First-principles data

Within PBEsol+SOC, BaSn2 intermetallic in P6/mmm, #191 (remark: doubtful) is found to have a Fermi velocity averaged over the Fermi surface of 5.347 10⁵ m/s.
DyInSe2 (dysprosium indium selenide) in R-3m, #166 was studied in DFT (PBEsol), where its Fermi velocity averaged over the Fermi surface equals 0.651 10⁵ m/s, its spin polarisation of the electronic states near the Fermi level equals -89.99 % and its largest local spin magnetic moment μ_spin equals 4.733 μ_B.
TmAgTe2 in R-3m was studied in DFT (PBEsol), where its Fermi velocity averaged over the Fermi surface equals 0.931 10⁵ m/s, its spin polarisation of the electronic states near the Fermi level equals -79.00 % and its largest local spin magnetic moment μ_spin equals 1.425 μ_B.
CaIn2Sb (calcium indium antimonide) in P4/mmm, #123 (P = 4.5 GPa) was studied in DFT (LDA) (remark: doubtful), where its Fermi velocity averaged over the Fermi surface equals 7.589 10⁵ m/s.
L10 AuCu in P4/mmm, #123 (+1.6% strain along [110], no Poisson relaxation) was studied in rev-vdW-DF2 (remark: doubtful), where its Fermi velocity averaged over the Fermi surface equals 9.148 10⁵ m/s.
Ga (gallium) in R-3m, #166 was studied in BEEF-vdW (remark: doubtful), where its Fermi velocity averaged over the Fermi surface equals 11.55 10⁵ m/s.
Within DFT (r2SCAN), CsCl-type scandium phosphide (remark: doubtful) is found to have a Fermi velocity averaged over the Fermi surface of 3.403 10⁵ m/s.
Within DFT (r2SCAN), CsDyO2 (cesium dysprosium oxide) in R-3m, #166 (at the lattice parameters of RbDyO2) is found to have a Fermi velocity averaged over the Fermi surface of 0.564 10⁵ m/s, a spin polarisation of the electronic states near the Fermi level of -100 % and a largest local spin magnetic moment μ_spin of 4.811 μ_B.